MACE-MPA-0 (machine-learned potential) run on rhombohedral ZnCoTe2 (#160) finished: arithmetic mean of the Voigt and Reuss shear moduli = 17.04 GPa, polycrystalline Young's modulus (Hill) = 44.94 GPa, elastic stiffness coefficient c11 = 67.40 GPa, elastic stiffness coefficient c12 = 32.02 GPa, elastic stiffness coefficient c13 = 23.73 GPa, elastic stiffness coefficient c33 = 78.45 GPa
MACE-MPA-0 (machine-learned potential) run on monoclinic Ga3InPSb3 (#6) finished: arithmetic mean of the Voigt and Reuss shear moduli = 23.97 GPa, polycrystalline Young's modulus (Hill) = 61.80 GPa, highest phonon frequency at q = 0 for the cell used in the calculation = 303.8 cm-1, mixing energy relative to Ga4PSb3 and In4PSb3 in the Amm2 structure = 10.77 meV per atom, Poisson's ratio (Hill) = 0.289, Vickers hardness H_V from an empirical formula = 3.620 GPa
MACE-MPA-0 (machine-learned potential) run on HfV2TiO8 (Pmmm) finished: arithmetic mean of the Voigt and Reuss shear moduli = 84.83 GPa, polycrystalline Young's modulus (Hill) = 223.8 GPa, highest phonon frequency at q = 0 for the cell used in the calculation = 777.7 cm-1
PET-OMAD-S (machine-learned potential) run on ZrTaC2 (P4/mmm) finished: arithmetic mean of the Voigt and Reuss shear moduli = 161.9 GPa, polycrystalline Young's modulus (Hill) = 402.7 GPa, mixing energy relative to TaC and ZrC in the Fm-3m structure = -39.68 meV per atom, Poisson's ratio (Hill) = 0.244, longitudinal acoustic velocity (polycrystalline average) = 6.743 km s⁻¹, polycrystalline shear wave velocity = 3.925 km s⁻¹
SevenNet-0 (machine-learned potential) run on monoclinic In2Cu3ScO6 (#12) finished: arithmetic mean of the Voigt and Reuss shear moduli = 29.61 GPa, polycrystalline Young's modulus (Hill) = 82.50 GPa
SevenNet-l3i5 (machine-learned potential) run on monoclinic CdZnMgO3 (#8) finished: arithmetic mean of the Voigt and Reuss shear moduli = 34.15 GPa, polycrystalline Young's modulus (Hill) = 92.94 GPa, highest phonon frequency at q = 0 for the cell used in the calculation = 559.1 cm-1, mixing energy relative to MgZn2O3 and MgCd2O3 in the Cm structure = -1.982 meV per atom
PET-MAD-S 1.6 (machine-learned potential) run on rhombohedral ZnCu6 (#166) finished: arithmetic mean of the Voigt and Reuss shear moduli = 49.93 GPa, polycrystalline Young's modulus (Hill) = 132.6 GPa, elastic stiffness coefficient c11 = 212.2 GPa, elastic stiffness coefficient c12 = 87.16 GPa, elastic stiffness coefficient c13 = 80.13 GPa, elastic stiffness coefficient c33 = 232.2 GPa
DFT (LDA) run on monoclinic Zn2Mg3O5 (#12) finished: arithmetic mean of the Voigt and Reuss shear moduli = 108.1 GPa, polycrystalline Young's modulus (Hill) = 271.9 GPa
PET-MAD-S 1.6+D3(BJ) (machine-learned potential) run on monoclinic SnGeSi8C10 (#6) finished: arithmetic mean of the Voigt and Reuss shear moduli = 161.3 GPa, polycrystalline Young's modulus (Hill) = 382.1 GPa, highest phonon frequency at q = 0 for the cell used in the calculation = 926.8 cm-1, mixing energy relative to SnSi4C5 and GeSi4C5 in the R3m structure = 1.846 meV per atom
PET-OMat-S (machine-learned potential) run on monoclinic Zr7HfC8 (#12) finished: arithmetic mean of the Voigt and Reuss shear moduli = 156.7 GPa, polycrystalline Young's modulus (Hill) = 379.9 GPa, highest phonon frequency at q = 0 for the cell used in the calculation = 661.9 cm-1, Poisson's ratio (Hill) = 0.212, longitudinal acoustic velocity (polycrystalline average) = 7.670 km s⁻¹, polycrystalline shear wave velocity = 4.634 km s⁻¹
SevenNet-l3i5 (machine-learned potential) run on monoclinic VTi3O8 (#12) finished: arithmetic mean of the Voigt and Reuss shear moduli = 90.61 GPa, polycrystalline Young's modulus (Hill) = 238.6 GPa, Poisson's ratio (Hill) = 0.317, longitudinal acoustic velocity (polycrystalline average) = 8.964 km s⁻¹, polycrystalline shear wave velocity = 4.642 km s⁻¹, θ_D from elastic constants = 703.9 K
PET-OMat-S+D3(BJ) (machine-learned potential) run on rhombohedral Sn3S2Se4 (#146) finished: arithmetic mean of the Voigt and Reuss shear moduli = 18.27 GPa, polycrystalline Young's modulus (Hill) = 46.48 GPa, elastic stiffness coefficient c11 = 110.0 GPa, elastic stiffness coefficient c12 = 34.32 GPa, elastic stiffness coefficient c13 = 16.89 GPa, elastic stiffness coefficient c33 = 27.06 GPa